chalcopyrite LiInSe2 [I-42d] by DFT-r2SCAN -> static dielectric constant κ 8; vs measured: LiInSe2 (orthorhombic, Pna21): static permittivity = 8.5
KGaGeSeS3 [P1] by DFT-r2SCAN -> static dielectric constant κ 8
MgZnCd2TeSe3 [Cm] by DFT-r2SCAN (remark: doubtful) -> static dielectric constant κ 9
CdSiF6 [R-3], in the HgSiF6 lattice by DFT-r2SCAN -> static dielectric constant κ 5
InS [Pnnm], -3% (010) biaxial strain by DFT-PBEsol (remark: doubtful: it relaxed to a cell whose proportions differ from the given one's by over 8%) -> static dielectric constant κ 22
zinc-blende BeSe [F-43m], at 10 GPa by SOGGA11 -> static dielectric constant κ 8
CsZnI3 [Cmc21], at 3 GPa by DFT-r2SCAN -> static dielectric constant κ 6
LiSr4B3N6 [Im-3m] by DFT (LDA) -> static dielectric constant κ 24
ScF3 [Pm-3m] by r2SCAN+D3(BJ)-ATM -> static dielectric constant κ 7
KGaTe2 [I4/mcm] by DFT-PBEsol (remark: doubtful) -> static dielectric constant κ 12
MgCd3S2Se2 [R3m] by DFT-PBEsol (remark: doubtful) -> static dielectric constant κ 10
YInSc2Ga2N6 [Cm], in the YInSc2Al2N6 lattice by DFT-r2SCAN -> static dielectric constant κ 50
Ag2TaNb5O16 [P1] by DFT-r2SCAN -> static dielectric constant κ 29
K2CdSnS4 [C2], +0.8% uniaxial strain along [010] by DFT-PBEsol -> static dielectric constant κ 9
RbLuO2 [P63/mmc] by DFT-r2SCAN -> static dielectric constant κ 14
Ca2MgPAs [Cmc21] by DFT-r2SCAN -> static dielectric constant κ 15
ZnSiPSb [Cc] by DFT-PBEsol (remark: doubtful) -> static dielectric constant κ 16
BeZn2S3 [Imm2] by DFT-PBEsol -> static dielectric constant κ 9
Mg2Zn4Se4STe [P1] by DFT-PBEsol -> static dielectric constant κ 9
BaSrSe2O6 [R-3], +0.5% [1-100] uniaxial strain by DFT-r2SCAN -> static dielectric constant κ 10
RbO2Cl [C2/c] by DFT-PBEsol -> static dielectric constant κ 4
BaSrCu2S2F2 [P4mm], +3.6% shear deformation between [110] and [001] by DFT-r2SCAN -> static dielectric constant κ 13
BaZrN2 [P4/nmm] by DFT-r2SCAN -> static dielectric constant κ 30
hexagonal InGaO3 [P6_3/mmc] by r2SCAN+D4 (remark: doubtful: the differences between the cells may be largely numerical noise or rounding) -> static dielectric constant κ 12
Mg2BeHgZn2Te6 [C2], +4.5% shear deformation between [100] and [010] by DFT-PBEsol (remark: doubtful) -> static dielectric constant κ 11
YSc5WO12 [P1], +2% (001) biaxial strain by DFT-r2SCAN -> static dielectric constant κ 33
Rb2Mg3GeP4 [C222] by DFT-r2SCAN -> static dielectric constant κ 12
FrAt [Pm-3m] by r2SCAN+D3(BJ)-ATM -> static dielectric constant κ 7
SrLiAs [P-6m2] by DFT-PBEsol (remark: doubtful) -> static dielectric constant κ 21
BaSrLu2Se6 [Cm] by DFT-r2SCAN -> static dielectric constant κ 13
LaBiO2S [I4mm] by DFT-r2SCAN -> static dielectric constant κ 33
CsRbIn2O4 [I-4] by DFT-r2SCAN -> static dielectric constant κ 10